First-principles data

Formula; Theory; Result
O on N's site in free-standing monolayer ZrNCl (β); dielectric-dependent range-separated hybrid r²SCAN; "preferred charge state when the Fermi level lies at the middle of the band gap 1 e; most positive stable charge state 1 e; lower limit of the stable charge-state range 0.00 e"
Al on Mo's site in free-standing monolayer 2H-MoSe2; dielectric-dependent range-separated hybrid r²SCAN; "preferred charge state when the Fermi level lies at the middle of the band gap 0.00 e; most positive stable charge state 1 e; lower limit of the stable charge-state range -2 e"
interstitial O inside the layer in free-standing monolayer 2H-WSe2; hybrid DFT (HSE06); "preferred charge state when the Fermi level lies at the middle of the band gap 0.00 e; sole stable charge state 0.00 e"
substitutional OH on the Te site in a freestanding 2H-MoTe₂ monolayer; rev-vdW-DF2; preferred charge state when the Fermi level lies at the middle of the band gap 1 e